Computed values

| Crystal | Symmetry | Theory | Remark | Formation energy from the elements [eV/atom] |
|---|---|---|---|---|
| BaSrHg4 | F-43m | HSE | doubtful: it includes the strain energy of another functional's geometry | -0.4 |